{"compound": "aqueous oxidation of the Ge-Si bond of GeH-Si at a corner of a ten-atom cage cut from silicon and capped with H, as on a (111) face, with Si elsewhere (a cluster model of SiGe) by peracetic acid", "system": "stepwise oxidation mechanism, 3 additional explicit waters, etchant concentration 1 mol/L", "method": "LC-ωPBE-D3(BJ)/SMD//B3LYP-D4", "remark": "this method missed its lab check", "ΔGRC relative to isolated reactants (T = 25 °C) [kJ/mol]": 21.4, "free energy of TS1 with respect to the isolated reactants at 25 °C (Si–O formation with 2 H transfers) [kJ/mol]": 98.9, "free energy of the intermediate before bond cleavage with respect to the isolated reactants at 25 °C [kJ/mol]": 97.5, "Gibbs energy of the second transition state relative to the separated reactants (Ge-O forms, Ge-Si breaks, O-O breaks and 2 H transfers, 25 °C) [kJ/mol]": 137.4, "Gibbs free energy of the product complex relative to the separated reactants at 25 °C [kJ/mol]": -376.5}
{"compound": "aqueous cleavage of the Ti-N bond of Ti(OOH)(OH)2-NHTi(OH)3 (a cluster model of titanium nitride in peroxide) by HCl", "system": "3 extra explicit H2O, [preassociated etchant] = 1 M, via initial coordination of the entering group to the metal", "method": "LC-ωPBE-D3(BJ)/SMD//B3LYP-D4", "remark": "this method missed its lab check; includes the metal's uptake of water; the metal may hold too few waters; forms with a further bridge, which can be much lower, were left out", "ΔGRC relative to isolated reactants (T = 25 °C) [kJ/mol]": -13.8, "Gibbs free energy of the first transition state (Ti-Cl bond formation) relative to the separated reactants at 25 °C [kJ/mol]": 15.4, "intermediate free energy referenced to the free reactants (bond not yet broken, entering group other than water bonded to the metal, 25 °C) [kJ/mol]": -24.5, "Gibbs free energy change ΔG on going from the separated reactants to the second TS (Ti–N scission) at 25 °C [kJ/mol]": 16.0, "Gibbs free energy of the product complex relative to the separated reactants at 25 °C [kJ/mol]": -66.2}
{"compound": "aqueous cleavage of the Si-O bond of Si(CH2SiH3)(OH)2-OSiH3 (a cluster model of a low-k film or a silane's monolayer) by HF2⁻", "system": "3 extra explicit H2O, [etchant] = 1 M, associative pathway", "method": "ωB97M-V/C-PCM//B3LYP-D4", "remark": "this method missed its lab check", "ΔGRC relative to isolated reactants (T = 25 °C) [kJ/mol]": 10.1, "first transition-state free energy with respect to infinitely separated reactants (silicon–fluorine bond formation and hydrogen transfer, 25 °C) [kJ/mol]": 64.1, "Gibbs free energy of the first intermediate (adduct) relative to the separated reactants at 25 °C [kJ/mol]": 38.0, "Gibbs free energy of TS2 (3 H transfers) relative to the separated reactants at 25 °C [kJ/mol]": 87.2, "Gibbs free energy change from the separated reactants to the second intermediate, an adduct, at 25 °C [kJ/mol]": 44.6, "G(TS3, Si-O breaking + H transfer) − G(separated reactants) at 25 °C [kJ/mol]": 51.6}
{"compound": "aqueous cleavage of the Sn-O bond of Sn(OH)3-OZn(OH)(H2O)2 (a cluster model of an oxide of In, Ga, Zn or Sn, such as IGZO or ITO) by HF", "system": "extra explicit waters: 3, etchant: 1 M, path: new group binds to the metal first", "method": "ωB97M-V/C-PCM//B3LYP-D4", "remark": "this method missed its lab check; includes the metal's uptake of water; the metal may hold too few waters; forms with a further bridge, which can be much lower, were left out", "ΔGRC relative to isolated reactants (T = 25 °C) [kJ/mol]": -123.9, "Gibbs free energy of the first transition state (Sn-F bond formation) relative to the separated reactants at 25 °C [kJ/mol]": -71.6, "Gibbs free energy of the first intermediate (bond intact, new non-water ligand on the metal) relative to the separated reactants at 25 °C [kJ/mol]": -149.5, "Gibbs free energy of TS2 (2 H transfers) relative to the separated reactants at 25 °C [kJ/mol]": -79.0, "relative Gibbs energy ΔG of INT2 (bond uncleaved, incoming non-water group bound to the metal, 25 °C, separated reactants as zero) [kJ/mol]": -85.7, "ΔG(TS3, Sn–O cleavage) vs. separated reactants at 25 °C [kJ/mol]": -84.2}
{"compound": "Si–Si cleavage step in silicon wet etching by aqueous HF with H3O⁺ (cluster model Si(SiH3)(OH)2-SiH3)", "system": "associative route in 1 M pre-associated etchant with 3 extra explicit solvent waters", "method": "ωB97M-V/C-PCM//B3LYP-D4", "remark": "this method missed its lab check", "ΔGRC relative to isolated reactants (T = 25 °C) [kJ/mol]": 25.1, "first transition-state free energy with respect to infinitely separated reactants (silicon–fluorine bond formation and hydrogen transfer, 25 °C) [kJ/mol]": 91.1, "Gibbs energy of the addition intermediate at 25 °C measured from the isolated reactants [kJ/mol]": 80.3, "Gibbs free energy of TS2 (Si–Si cleavage with 2 H transfers) relative to the separated reactants at 25 °C [kJ/mol]": 113.0, "Gibbs free energy of the product complex relative to the separated reactants at 25 °C [kJ/mol]": -109.8}
{"compound": "the aqueous cleavage of the Si-N bond of SiH2(NH2)-NHSiH3 (a cluster model of hydrogen-rich nitride or polysilazane) by HF2⁻", "system": "3 further explicit waters, etchant at 1 mol/L, associative path", "method": "DLPNO-CCSD(T)/CBS//B3LYP-D4 plus ωB97M-V/SMD solvation", "remark": "this method missed its lab check", "ΔGRC relative to isolated reactants (T = 25 °C) [kJ/mol]": 29.3, "Gibbs free energy of the first transition state (Si-F bond formation) relative to the separated reactants at 25 °C [kJ/mol]": 43.0, "Gibbs free energy of the first intermediate (adduct) relative to the separated reactants at 25 °C [kJ/mol]": -35.5, "ΔG of TS2 vs. separated reactants (Si–F formation, 25 °C) [kJ/mol]": 11.3, "Gibbs free energy change from the separated reactants to the second intermediate, an adduct, at 25 °C [kJ/mol]": -10.7, "ΔG(separated reactants → H-transfer TS3) at 25 °C [kJ/mol]": 5.9}
{"compound": "the aqueous cleavage of the Si-N bond of Si(NHSiH3)(NH2)2-NHSiH3 (a cluster model of silicon nitride) by F⁻", "system": "3 further explicit waters, etchant at 1 mol/L, associative path", "method": "LC-ωPBE-D3(BJ)/SMD//B3LYP-D4", "remark": "this method missed its lab check", "ΔGRC relative to isolated reactants (T = 25 °C) [kJ/mol]": 25.9, "Gibbs free energy of the first transition state (Si-F bond formation) relative to the separated reactants at 25 °C [kJ/mol]": 59.6, "Gibbs free energy of the first intermediate (adduct) relative to the separated reactants at 25 °C [kJ/mol]": 51.1, "Gibbs free energy change from the separated reactants to the second intermediate, an adduct, at 25 °C [kJ/mol]": 76.4, "ΔG(TS3, Si–N cleavage) vs. separated reactants at 25 °C [kJ/mol]": 88.0, "Gibbs free energy of the product complex relative to the separated reactants at 25 °C [kJ/mol]": 24.3}
{"compound": "the aqueous cleavage of the Si-Si bond of Si(SiH3)F2-SiH3 (a cluster model of silicon) by water (helped by H3PO4)", "system": "3 further explicit waters, etchant at 1 mol/L, associative path", "method": "PBE0-D3(BJ)/SMD//B3LYP-D4", "remark": "this method missed its lab check", "ΔGRC relative to isolated reactants (T = 25 °C) [kJ/mol]": 16.4, "first transition-state free energy with respect to infinitely separated reactants (silicon–oxygen bond formation and hydrogen transfer, 25 °C) [kJ/mol]": 55.9, "Gibbs energy of the addition intermediate at 25 °C measured from the isolated reactants [kJ/mol]": 36.3, "Gibbs free energy of TS2 (Si–Si cleavage with 2 H transfers) relative to the separated reactants at 25 °C [kJ/mol]": 84.8, "Gibbs free energy of the product complex relative to the separated reactants at 25 °C [kJ/mol]": -77.9}
{"compound": "wet-etch step in which aqueous F⁻ breaks the Ge-O bond of GeF3-OSiH3 (cluster model for SiGe oxide)", "system": "3 extra explicit H2O, [etchant] = 1 M, associative pathway", "method": "PBE0-D3(BJ)/SMD//B3LYP-D4", "remark": "this method missed its lab check", "ΔGRC relative to isolated reactants (T = 25 °C) [kJ/mol]": 41.0, "Gibbs free energy of the first intermediate (adduct) relative to the separated reactants at 25 °C [kJ/mol]": -50.5, "relative free energy ΔG of transition state 2 (Ge–F bond making accompanied by 3 H transfers) at 25 °C with the separated reactants taken as zero [kJ/mol]": -29.2, "Gibbs free energy change from the separated reactants to the second intermediate, an adduct, at 25 °C [kJ/mol]": -73.3, "free energy at 25 °C of the third activated complex (2 hydrogen transfers) with the separated reactants taken as zero [kJ/mol]": -50.4, "Int3 adduct free energy vs. free reactants (25 °C) [kJ/mol]": -57.3}
{"compound": "F⁻-induced Zr–N scission under aqueous conditions in the ZrF3-NHZr(OH)3 cluster model of an oxidized zirconium nitride surface", "system": "extra explicit waters: 3, etchant: 1 M, path: new group binds to the metal first", "method": "ωB97M-V/C-PCM//B3LYP-D4", "remark": "this method missed its lab check; includes the metal's uptake of water; the metal may hold too few waters; forms with a further bridge, which can be much lower, were left out", "ΔGRC relative to isolated reactants (T = 25 °C) [kJ/mol]": -183.5, "Gibbs free energy of the first transition state (Zr-F bond formation) relative to the separated reactants at 25 °C [kJ/mol]": -177.6, "intermediate free energy referenced to the free reactants (bond not yet broken, entering group other than water bonded to the metal, 25 °C) [kJ/mol]": -272.4, "Gibbs free energy change ΔG on going from the separated reactants to the second TS (Zr–N scission) at 25 °C [kJ/mol]": -168.7, "Gibbs free energy of the product complex relative to the separated reactants at 25 °C [kJ/mol]": -275.0}
{"compound": "wet-chemical oxidation of the silicon–germanium bond in SiH3–GeH3 (SiGe cluster model) by aqueous peracetic acid", "system": "one-step oxidation, [etchant] = 1 M, 3 extra explicit H2O", "method": "LC-ωPBE-D3(BJ)/SMD//B3LYP-D4", "remark": "this method missed its lab check", "ΔGRC relative to isolated reactants (T = 25 °C) [kJ/mol]": 22.2, "Gibbs energy of the transition state relative to the separated reactants (Si-O forms, Ge-O forms, Si-Ge breaks, O-O breaks and H transfer, 25 °C) [kJ/mol]": 133.1, "Gibbs free energy of the product complex relative to the separated reactants at 25 °C [kJ/mol]": -408.5}
{"compound": "the aqueous cleavage of the Si-O bond of Si(OH)3-OGe(OH)3 (a cluster model of SiGe's oxide) by HF2⁻", "system": "3 further explicit waters, etchant at 1 mol/L, associative path", "method": "LC-ωPBE-D3(BJ)/SMD//B3LYP-D4", "remark": "this method missed its lab check", "ΔGRC relative to isolated reactants (T = 25 °C) [kJ/mol]": 5.3, "first transition-state free energy with respect to infinitely separated reactants (silicon–fluorine bond formation and hydrogen transfer, 25 °C) [kJ/mol]": 50.7, "Gibbs free energy of the first intermediate (adduct) relative to the separated reactants at 25 °C [kJ/mol]": 22.9, "TS2 free energy referenced to the free reactants (H-transfer step, T = 25 °C) [kJ/mol]": 36.8, "Gibbs free energy change from the separated reactants to the second intermediate, an adduct, at 25 °C [kJ/mol]": 36.0, "ΔG(TS3, Si–O cleavage) vs. separated reactants at 25 °C [kJ/mol]": 38.7}
{"compound": "Si–O bond cleavage in the silicon oxynitride cluster model Si(NH2)3-OSiH3 by H3PO4 in aqueous solution", "system": "3 extra explicit H2O, [etchant] = 1 M, associative pathway", "method": "ωB97M-V/SMD//B3LYP-D4", "remark": "this method missed its lab check", "ΔGRC relative to isolated reactants (T = 25 °C) [kJ/mol]": -8.1, "Gibbs free energy of the first transition state (Si-O bond formation) relative to the separated reactants at 25 °C [kJ/mol]": 5.8, "Gibbs free energy of the first intermediate (adduct) relative to the separated reactants at 25 °C [kJ/mol]": -25.1, "Gibbs free energy change from the separated reactants to the second intermediate, an adduct, at 25 °C [kJ/mol]": 16.1, "ΔG(TS3, Si–O cleavage) vs. separated reactants at 25 °C [kJ/mol]": 23.4, "Gibbs free energy of the product complex relative to the separated reactants at 25 °C [kJ/mol]": -10.6}
{"compound": "Si–N bond cleavage by aqueous HF2⁻ in the silicon nitride cluster model Si(NH2)2F-NHSiH3", "system": "4 extra explicit H2O, [etchant] = 1 M, associative pathway", "method": "r²SCAN-D4/SMD//B3LYP-D4", "remark": "this method missed its lab check", "ΔGRC relative to isolated reactants (T = 25 °C) [kJ/mol]": 14.1, "first transition-state free energy with respect to infinitely separated reactants (silicon–fluorine bond formation and hydrogen transfer, 25 °C) [kJ/mol]": 31.8, "Gibbs free energy of the first intermediate (adduct) relative to the separated reactants at 25 °C [kJ/mol]": -7.1, "TS2 free energy referenced to the free reactants (H-transfer step, T = 25 °C) [kJ/mol]": -4.1, "Gibbs free energy change from the separated reactants to the second intermediate, an adduct, at 25 °C [kJ/mol]": -38.7, "Gibbs energy of the third activated complex (Si-F bond forming) minus the summed Gibbs energies of the individual reactants at 25 °C [kJ/mol]": 10.6}
{"compound": "the aqueous cleavage of the Si-C bond of SiF3-CH3 (a cluster model of a low-k organosilicate) by water (helped by NH3)", "system": "3 further explicit waters, etchant at 1 mol/L, associative path", "method": "DLPNO-CCSD(T)/CBS//B3LYP-D4 plus ωB97M-V/SMD solvation", "remark": "this method missed its lab check", "ΔGRC relative to isolated reactants (T = 25 °C) [kJ/mol]": 32.9, "first transition-state free energy with respect to infinitely separated reactants (silicon–oxygen bond formation and hydrogen transfer, 25 °C) [kJ/mol]": 39.7, "Gibbs energy of the addition intermediate at 25 °C measured from the isolated reactants [kJ/mol]": -3.3, "Gibbs energy of the second transition state relative to the separated reactants (Si-O forms, Si-C breaks and H transfer, 25 °C) [kJ/mol]": 147.3, "Gibbs free energy of the product complex relative to the separated reactants at 25 °C [kJ/mol]": -109.5}
{"compound": "aqueous-phase reaction SiH2(OH)-Si(SiH3)(GeH3)2 + F⁻ (Si–Si cleavage, SiGe cluster model)", "system": "3 extra explicit H2O, [etchant] = 1 M, associative pathway", "method": "LC-ωPBE-D3(BJ)/SMD//B3LYP-D4", "remark": "this method missed its lab check", "ΔGRC relative to isolated reactants (T = 25 °C) [kJ/mol]": 25.9, "Gibbs free energy of the first transition state (Si-F bond formation) relative to the separated reactants at 25 °C [kJ/mol]": 54.7, "Gibbs free energy of the first intermediate (adduct) relative to the separated reactants at 25 °C [kJ/mol]": 38.2, "relative Gibbs energy of TS2 (Si-Si cleavage, 25 °C, separated reactants = 0) [kJ/mol]": 72.8, "Gibbs free energy change at 25 °C from the separated reactants to the second intermediate, with the bond broken and a new group bonded to the central atom [kJ/mol]": 48.0, "ΔG(separated reactants → H-transfer TS3) at 25 °C [kJ/mol]": 47.8}
{"compound": "breaking of the In-N bond in a cluster model of InN, In(OH)F(H2O)-NHIn(OH)2(H2O), on reaction with HCl in the aqueous phase", "system": "3 extra explicit H2O, [preassociated etchant] = 1 M, via initial coordination of the entering group to the metal", "method": "LC-ωPBE-D3(BJ)/SMD//B3LYP-D4", "remark": "this method missed its lab check; includes the metal's uptake of water; the metal may hold too few waters; forms with a further bridge, which can be much lower, were left out", "ΔGRC relative to isolated reactants (T = 25 °C) [kJ/mol]": -72.2, "Gibbs free energy of the first transition state (In-Cl bond formation) relative to the separated reactants at 25 °C [kJ/mol]": -42.3, "intermediate free energy referenced to the free reactants (bond not yet broken, entering group other than water bonded to the metal, 25 °C) [kJ/mol]": -89.8, "Gibbs free energy change ΔG on going from the separated reactants to the second TS (In–N scission) at 25 °C [kJ/mol]": -17.6, "Gibbs free energy of the product complex relative to the separated reactants at 25 °C [kJ/mol]": -79.2}
{"compound": "aqueous reaction in which HF breaks the Ge-Ge bond of the Ge model cluster GeH(OH)2-GeH3", "system": "3 extra explicit H2O, [etchant] = 1 M, associative pathway", "method": "ωB97M-V/C-PCM//B3LYP-D4", "remark": "this method missed its lab check", "ΔGRC relative to isolated reactants (T = 25 °C) [kJ/mol]": 17.6, "Gibbs free energy of the first intermediate (adduct) relative to the separated reactants at 25 °C [kJ/mol]": 58.8, "relative Gibbs energy of TS2 (Ge-Ge cleavage, 25 °C, separated reactants = 0) [kJ/mol]": 147.7, "Gibbs free energy change at 25 °C from the separated reactants to the second intermediate, with the bond broken and a new group bonded to the central atom [kJ/mol]": 141.9, "Gibbs free energy of the product complex relative to the separated reactants at 25 °C [kJ/mol]": -0.4}
{"compound": "the aqueous cleavage of the Si-O bond of Si(OH)2F-OSi(OH)3 (a cluster model of SiO2) by water", "system": "3 further explicit waters, in pure water, associative path", "method": "ωB97M-V/SMD//B3LYP-D4", "remark": "this method missed its lab check", "ΔGRC relative to isolated reactants (T = 25 °C) [kJ/mol]": 1.9, "Gibbs free energy of the first transition state (Si-O bond formation) relative to the separated reactants at 25 °C [kJ/mol]": 32.1, "Gibbs free energy of the first intermediate (adduct) relative to the separated reactants at 25 °C [kJ/mol]": 27.1, "Gibbs free energy change from the separated reactants to the second intermediate, an adduct, at 25 °C [kJ/mol]": 50.8, "Int3 adduct free energy vs. free reactants (25 °C) [kJ/mol]": 45.8, "ΔG_TS4 relative to the sum of the isolated reactants (Si-O scission, T = 25 °C) [kJ/mol]": 49.3}
{"compound": "aqueous oxidation of the Si-H bond of Si(OSiH3)3-H (a cluster model of silicon's native oxide) by H2O2 with HF", "system": "+3 explicit H2O, [preassociated etchant] = 1 M, stepwise oxidation", "method": "ωB97M-V/C-PCM//B3LYP-D4", "remark": "this method missed its lab check", "ΔGRC relative to isolated reactants (T = 25 °C) [kJ/mol]": 37.1, "Gibbs energy of the addition intermediate at 25 °C measured from the isolated reactants [kJ/mol]": 88.7, "second transition-state free energy at 25 °C for oxygen–hydrogen bond formation with hydrogen transfer and cleavage of the Si–H and O–O bonds, referenced to infinitely separated reactants [kJ/mol]": 134.5, "Gibbs free energy of the product complex relative to the separated reactants at 25 °C [kJ/mol]": -421.1}
{"compound": "aqueous cleavage of the Si-B bond of SiH2(OH)-BH3⁻ (a cluster model of boron-doped silicon) by F⁻", "system": "direct reaction in 1 M etchant without forming an adduct, 3 extra explicit solvent waters", "method": "DLPNO-CCSD(T)/CBS//B3LYP-D4 plus ωB97M-V/SMD solvation", "remark": "this method missed its lab check; continuum solvation is poor at so high a charge", "ΔGRC relative to isolated reactants (T = 25 °C) [kJ/mol]": 25.5, "G_rel of the first TS (H transfer) at 25 °C, referenced to the free reactants [kJ/mol]": 161.7, "free energy of the intermediate before bond cleavage with respect to the isolated reactants at 25 °C [kJ/mol]": 74.3, "Gibbs energy of the second transition state relative to the separated reactants (Si-F forms and Si-B breaks, 25 °C) [kJ/mol]": 92.8, "Gibbs free energy of the product complex relative to the separated reactants at 25 °C [kJ/mol]": -60.1}
{"compound": "breaking of the Ga-O bond in a cluster model of Ga2O3, GaF2(H2O)-OGa(OH)2(H2O), on reaction with HF in the aqueous phase", "system": "extra explicit waters: 3, etchant: 1 M, path: new group binds to the metal first", "method": "r²SCAN-D4/SMD//B3LYP-D4", "remark": "this method missed its lab check; includes the metal's uptake of water; the metal may hold too few waters; forms with a further bridge, which can be much lower, were left out", "ΔGRC relative to isolated reactants (T = 25 °C) [kJ/mol]": -27.7, "first transition-state free energy with respect to infinitely separated reactants (gallium–fluorine bond formation and hydrogen transfer, 25 °C) [kJ/mol]": -15.5, "intermediate free energy referenced to the free reactants (bond not yet broken, entering group other than water bonded to the metal, 25 °C) [kJ/mol]": -36.2, "Gibbs free energy change ΔG on going from the separated reactants to the second TS (Ga–O scission) at 25 °C [kJ/mol]": -16.5, "Gibbs free energy of the product complex relative to the separated reactants at 25 °C [kJ/mol]": -33.2}
{"compound": "oxidation of the Ge–Ge bond in the germanium cluster model Ge(GeH3)3–GeH3 by peracetic acid in aqueous solution", "system": "one-step oxidation, [etchant] = 1 M, 3 extra explicit H2O", "method": "ωB97M-V/C-PCM//B3LYP-D4", "remark": "this method missed its lab check", "ΔGRC relative to isolated reactants (T = 25 °C) [kJ/mol]": 41.8, "Gibbs free energy of the product complex relative to the separated reactants at 25 °C [kJ/mol]": -301.4}
{"compound": "Zn-O bond cleavage in Zn(OH)(H2O)2-OGa(OH)2(H2O) (a cluster model for In, Ga, Zn or Sn oxides such as IGZO or ITO) by aqueous HF", "system": "extra explicit waters: 3, etchant: 1 M, path: new group binds to the metal first", "method": "ωB97M-V/SMD//B3LYP-D4", "remark": "this method missed its lab check; includes the metal's uptake of water; the metal may hold too few waters; forms with a further bridge, which can be much lower, were left out", "ΔGRC relative to isolated reactants (T = 25 °C) [kJ/mol]": -23.1, "Gibbs free energy of the first transition state (Zn-F bond formation) relative to the separated reactants at 25 °C [kJ/mol]": -10.4, "intermediate free energy referenced to the free reactants (bond not yet broken, entering group other than water bonded to the metal, 25 °C) [kJ/mol]": -31.7, "Gibbs free energy change ΔG on going from the separated reactants to the second TS (Zn–O scission) at 25 °C [kJ/mol]": -8.2, "Gibbs free energy of the product complex relative to the separated reactants at 25 °C [kJ/mol]": -25.2}
{"compound": "aqueous cleavage of the Si-N bond of Si(NHSiH3)3-NH2 (a cluster model of silicon nitride) by NH2OH (by its O)", "system": "3 extra explicit H2O, [etchant] = 1 M, associative pathway", "method": "LC-ωPBE-D3(BJ)/SMD//B3LYP-D4", "remark": "this method missed its lab check", "ΔGRC relative to isolated reactants (T = 25 °C) [kJ/mol]": 20.4, "Gibbs free energy of the first transition state (Si-O bond formation) relative to the separated reactants at 25 °C [kJ/mol]": 69.1, "Gibbs energy of the addition intermediate at 25 °C measured from the isolated reactants [kJ/mol]": 13.6, "Gibbs free energy change ΔG on going from the separated reactants to the second TS (Si–N scission) at 25 °C [kJ/mol]": 20.4, "Gibbs free energy of the product complex relative to the separated reactants at 25 °C [kJ/mol]": -16.0}
{"compound": "the aqueous cleavage of the Sn-O bond of Sn(OH)3-OSn(OH)3 (a cluster model of SnO2) by OH⁻", "system": "4 further explicit waters, etchant at 1 mol/L, hydrolysis", "method": "ωB97M-V/C-PCM//B3LYP-D4", "remark": "this method missed its lab check; includes the metal's uptake of water; the metal may hold too few waters; forms with a further bridge, which can be much lower, were left out", "ΔGRC relative to isolated reactants (T = 25 °C) [kJ/mol]": -152.9, "Gibbs free energy of activation for Sn–O bond cleavage at 25 °C relative to the separated reactants [kJ/mol]": -105.8, "Gibbs free energy of the product complex relative to the separated reactants at 25 °C [kJ/mol]": -110.8}
{"compound": "the aqueous cleavage of the Ge-Ge bond of Ge(GeH3)F2-GeH3 (a cluster model of germanium) by water", "system": "3 further explicit waters, in pure water, direct path with no adduct", "method": "ωB97M-V/SMD//B3LYP-D4", "remark": "this method missed its lab check", "ΔGRC relative to isolated reactants (T = 25 °C) [kJ/mol]": 22.8, "Gibbs energy of activation Δ‡G at 25 °C for step 1 (germanium–oxygen bond formation, germanium–germanium bond cleavage and hydrogen transfer) referenced to the separated reactants [kJ/mol]": 143.7, "intermediate free energy referenced to the free reactants (bond broken, entering group bonded to the centre, 25 °C) [kJ/mol]": 133.4, "Gibbs free energy of the product complex relative to the separated reactants at 25 °C [kJ/mol]": 6.1}
{"compound": "Si–Ge bond oxidation in SiHF2-GeH3 (SiGe cluster model) by aqueous H2O2", "system": "stepwise oxidation mechanism, 3 additional explicit waters, etchant concentration 1 mol/L", "method": "r²SCAN-D4/SMD//B3LYP-D4", "remark": "this method missed its lab check", "ΔGRC relative to isolated reactants (T = 25 °C) [kJ/mol]": 24.9, "first transition-state free energy with respect to infinitely separated reactants (silicon–oxygen bond formation and hydrogen transfer, 25 °C) [kJ/mol]": 19.2, "Gibbs energy of the addition intermediate at 25 °C measured from the isolated reactants [kJ/mol]": 18.1, "ΔG(TS2) vs. separated reactants (Ge–O forming, Si–Ge and O–O breaking, H transfer, 25 °C) [kJ/mol]": 16.8, "Gibbs free energy of the product complex relative to the separated reactants at 25 °C [kJ/mol]": -445.7}
{"compound": "the aqueous cleavage of the Si-Ge bond of SiHF2-GeH3 (a cluster model of SiGe) by OH⁻", "system": "3 further explicit waters, etchant at 1 mol/L, associative path", "method": "r²SCAN-D4/SMD//B3LYP-D4", "remark": "this method missed its lab check", "ΔGRC relative to isolated reactants (T = 25 °C) [kJ/mol]": 32.7, "Gibbs free energy of the first intermediate (adduct) relative to the separated reactants at 25 °C [kJ/mol]": -54.0, "Gibbs free energy change ΔG on going from the separated reactants to the second TS (Si–Ge scission) at 25 °C [kJ/mol]": -27.5, "Gibbs free energy change at 25 °C from the separated reactants to the second intermediate, with the bond broken and a new group bonded to the central atom [kJ/mol]": -51.1, "ΔG(separated reactants → H-transfer TS3) at 25 °C [kJ/mol]": -54.3, "Gibbs free energy of the product complex relative to the separated reactants at 25 °C [kJ/mol]": -150.9}
{"compound": "the aqueous cleavage of the Si-O bond of Si(OH)3-OSiH3 (a cluster model of SiO2) by HF2⁻", "system": "4 further explicit waters, etchant at 1 mol/L, associative path", "method": "r²SCAN-D4/SMD//B3LYP-D4", "remark": "this method missed its lab check", "ΔGRC relative to isolated reactants (T = 25 °C) [kJ/mol]": -2.5, "first transition-state free energy with respect to infinitely separated reactants (silicon–fluorine bond formation and hydrogen transfer, 25 °C) [kJ/mol]": 39.1, "Gibbs energy of the addition intermediate at 25 °C measured from the isolated reactants [kJ/mol]": 18.9, "Gibbs free energy of TS2 (Si–O bond cleavage with H transfer) relative to the separated reactants at 25 °C [kJ/mol]": 44.6, "Gibbs free energy of the product complex relative to the separated reactants at 25 °C [kJ/mol]": -1.3}
{"compound": "the aqueous cleavage of the Si-C bond of Si(OH)3-CH2SiH3 (a cluster model of SiC or SiCO) by acid hydrolysis with H3O⁺", "system": "2 further explicit waters, etchant at 1 mol/L, dissociative path", "method": "ωB97M-V/SMD//B3LYP-D4", "remark": "this method missed its lab check; probably too high, as the hydronium must stay beside the bond", "ΔGRC relative to isolated reactants (T = 25 °C) [kJ/mol]": 26.9, "G_rel of the first TS (H transfer) at 25 °C, referenced to the free reactants [kJ/mol]": 150.6, "G(INT1) − G(separated reactants) at 25 °C with the bond intact [kJ/mol]": 122.6, "ΔG(separated reactants → intermediate 2) at 25 °C (bond cleavage with no replacement) [kJ/mol]": 103.0, "Gibbs energy of the third activated complex (Si-O bond forming) minus the summed Gibbs energies of the individual reactants at 25 °C [kJ/mol]": 118.4, "Gibbs free energy of the product complex relative to the separated reactants at 25 °C [kJ/mol]": -49.7}
{"compound": "aqueous oxidation of the Si-Si bond of SiH-Si at a corner of a ten-atom cage cut from silicon and capped with H, as on a (111) face (a cluster model of silicon) by H2O2", "system": "one-step oxidation, [etchant] = 1 M, 3 extra explicit H2O", "method": "ωB97M-V/C-PCM//B3LYP-D4", "remark": "this method missed its lab check", "ΔGRC relative to isolated reactants (T = 25 °C) [kJ/mol]": 39.4, "Gibbs energy of the transition state relative to the separated reactants (2 Si-O bonds form, Si-Si breaks and O-O breaks, 25 °C) [kJ/mol]": 130.4, "Gibbs free energy of the product complex relative to the separated reactants at 25 °C [kJ/mol]": -437.2}